DFT results

Co3 Cu2 Ni3 in Pmm2, 1 + 1 superlattice / r2SCAN-L / density of states within about 0.4 eV of the Fermi level 1.045 states/eV per atom / spin polarisation near the Fermi level -68.32 % / largest spin moment on one atom 1.737 μB
Hf1 N1 Zn1 Zr1 in C2/m, 2 + 2 superlattice / DFT-PBEsol / density of states within about 0.4 eV of the Fermi level 0.429 states/eV per atom
S1 Sc4 Se1 Te2 in R3m, 1 + 1 superlattice / DFT-r2SCAN / density of states within about 0.4 eV of the Fermi level 0.411 states/eV per atom
Nb2 Pd3 Pt3 in Pmmn, 2 + 2 superlattice / DFT-PBEsol / density of states within about 0.4 eV of the Fermi level 0.523 states/eV per atom
PtGe2 in Pnnm / SG4 / density of states within about 0.4 eV of the Fermi level 0.360 states/eV per atom
Mn1 N1 Ni1 in P2/m, 1 + 1 superlattice / MGGAC / density of states within about 0.4 eV of the Fermi level 0.536 states/eV per atom / spin polarisation near the Fermi level 7.78 % / largest spin moment on one atom 2.745 μB
Fe2C in Pnnm / vdW-DF / density of states within about 0.4 eV of the Fermi level 0.817 states/eV per atom / spin polarisation near the Fermi level -52.99 % / largest spin moment on one atom 1.591 μB
As1 P1 S2 U2 in P4/nmm, 2 + 2 superlattice / OFR2 / density of states within about 0.4 eV of the Fermi level 1.220 states/eV per atom / spin polarisation near the Fermi level 69.68 % / largest spin moment on one atom 2.160 μB
Cu1 Hf1 Ru2 in P4/mmm / DFT-PBEsol / density of states within about 0.4 eV of the Fermi level 1.052 states/eV per atom
Al4 Fe1 Mn1 in P4/mmm / DFT-r2SCAN / density of states within about 0.4 eV of the Fermi level 0.282 states/eV per atom / spin polarisation near the Fermi level -41.09 % / largest spin moment on one atom 2.935 μB
Re1 Te2 in P6_3/mmc / LDA (VWN) / density of states within about 0.4 eV of the Fermi level 0.757 states/eV per atom
C2 Gd2 Ir3 Rh3 in R-3m, 1 + 1 superlattice / DFT-PBEsol / density of states within about 0.4 eV of the Fermi level 0.441 states/eV per atom / spin polarisation near the Fermi level -2.71 % / largest spin moment on one atom 6.788 μB
Ga1 Sn2 Y2 in Immm / BLYP / density of states within about 0.4 eV of the Fermi level 0.555 states/eV per atom
Co2 Ga1 Ge1 in Fm-3m / DFT-r2SCAN / density of states within about 0.4 eV of the Fermi level 0.344 states/eV per atom / spin polarisation near the Fermi level 20.56 % / largest spin moment on one atom 0.806 μB
Ba1 Co1 Ge1 Sr1 in Pm, 2 + 2 superlattice / DFT-HSE06 / density of states within about 0.4 eV of the Fermi level 0.812 states/eV per atom
Al1 Ni2 in I4/mcm / DFT-PBEsol / density of states within about 0.4 eV of the Fermi level 0.754 states/eV per atom
Co2 Cu1 Mo4 Ni1 in Pmm2, 2 + 2 superlattice / r2SCAN+rVV10 / density of states within about 0.4 eV of the Fermi level 0.777 states/eV per atom
In1 Mg1 Pt2 in P4/mmm / LAK / density of states within about 0.4 eV of the Fermi level 0.271 states/eV per atom
Ag5 Au5 Pt2 in Pmma, 2 + 2 superlattice / DFT-r2SCAN / density of states within about 0.4 eV of the Fermi level 0.343 states/eV per atom
ordered MoSi0.5Ge1.5 in Amm2 / DFT (LDA) / density of states within about 0.4 eV of the Fermi level 0.226 states/eV per atom
As1 Cu1 P1 Zr2 in P3m1, 2 + 2 superlattice / optB88-vdW / density of states within about 0.4 eV of the Fermi level 0.435 states/eV per atom
Co1 Ir1 Mo1 W1 in P4/mmm, 1 + 1 superlattice / DFT-PBEsol / density of states within about 0.4 eV of the Fermi level 0.660 states/eV per atom
MnCoN2 in P-4m2, 1 + 1 superlattice / DFT-HSE06 / density of states within about 0.4 eV of the Fermi level 0.306 states/eV per atom
Mo1 S2 Te2 Ti1 in P3m1 / rVV10 / density of states within about 0.4 eV of the Fermi level 0.470 states/eV per atom